First-principles data

| Formula | Symmetry | Case | measured | Theory | Remark | Result |
|---|---|---|---|---|---|---|
| bcc Fe | Im-3m | (111) surface, 8.9 Å film | Fe (δ, Im-3m): mean surface energy 1.91 J/m² (at melting point, in argon, zero creep) | PBE+rVV10L | doubtful: it includes the strain energy of another functional's geometry | surface energy σ 3.16 J/m² |
| Y<sub>2</sub>CO | #166 | (10-10) slab, 6.0 Å thick layer | - | PBE | - | vacuum work function 3.41 eV |
| ordered Sn<sub>0.25</sub>Ge<sub>0.75</sub> | #115 | V<sub>Ge</sub><sup>0</sup> defect (next to 2 Ge and 2 Sn), 32-atom cell, Ge-rich growth conditions | - | r2SCAN | doubtful: it includes the strain energy of another functional's geometry | defect formation energy 2.09 eV |
| Co<sub>2</sub>NiSi<sub>6</sub> | #164 | - | - | r2SCAN | - | DOS within ~0.4 eV of E<sub>F</sub> 0.223 states/eV per atom |
| Sn2GeSe6 | C2/m | sheet, 2 layers | - | HSE06 | doubtful: the step to a band edge, which was taken from another method's bands, may not hold here | EA 5.38 eV |
| ilmenite-type LiAsO<sub>3</sub> | - | N<sub>O</sub> defect, 1 out of 24 | - | HSE06@PBE | - | theoretical largest gap near E<sub>F</sub> 3.228 eV; theoretical HOMO-LUMO gap 3.228 eV; total spin moment m<sub>s</sub> of the cell 1 Bohr magnetons; maximum local spin moment 0.303 Bohr magnetons |
| FeCoPd | P3m1 | - | - | PBEsol | - | magnetic moment per atom 1.57 μ_B/atom |
| NaCuCl<sub>2</sub> | #156 | (11-20) slab, 6.1 Å thick layer | - | HSE06 | - | EA 2.23 eV |
| CoCuAl<sub>2</sub> | #26 | - | - | PBE | - | formation enthalpy -0.32 eV per atom |
| Sc3InN4 | P4/mmm | - | - | PBEsol | - | theoretical VBM–CBM gap 0.24 eV |
| Cs<sub>2</sub>TiF<sub>6</sub> | #164 | - | - | PBEsol | - | maximum zone-centre phonon frequency ω<sub>max</sub> of the modelled cell 577.0 1/cm |
| CsSi | #63 | (001) slab, 11.7 Å thick layer | - | SCAN | - | vacuum work function 1.54 eV |
| ordered ZnSe<sub>0.375</sub>S<sub>0.125</sub>Te<sub>0.5</sub> | #119 | - | - | Stillinger-Weber (force field) | - | Voigt–Reuss–Hill shear modulus 32.30 GPa; polycrystalline Young's modulus (Hill) 85.22 GPa; maximum zone-centre phonon frequency ω<sub>max</sub> of the modelled cell 402.1 1/cm; ΔE<sub>mix</sub> vs. P-4m2 Zn<sub>2</sub>SeTe and P-4m2 Zn<sub>2</sub>STe 1.543 meV/atom; ν<sub>H</sub> 0.319; polycrystalline longitudinal sound velocity 4.770 km s⁻¹ |
| ordered Ga<sub>0.875</sub>Al<sub>0.125</sub>P | #156 | Al<sub>Ga</sub><sup>0</sup> defect (site 6 of 7), relative to the pure elements, supercell of 48 atoms | - | PBE | doubtful: it includes the strain energy of another functional's geometry | defect formation energy -0.46 eV |
| Pb<sub>3</sub>CdS<sub>4</sub> | #166 | (11-20) slab, 4.2 Å thick layer | - | PBE | - | surface energy σ 0.14 J/m² |
| Ca<sub>2</sub>InN | #63 | - | - | PBEsol | - | DOS within ~0.4 eV of E<sub>F</sub> 0.276 states/eV per atom |